Computed values

| Crystal | Symmetry | Method | Remark | ΔE relative to the I4̄2d configuration [meV atom⁻¹] |
|---|---|---|---|---|
| zinc tin arsenide (ZnSnAs₂) | No. 38 | LDA | doubtful: it includes the strain energy of another functional's geometry | 43.27 |
| Hf₂RuPdP₂ | No. 40 | LDA | doubtful: it includes the strain energy of another functional's geometry | 5.256 |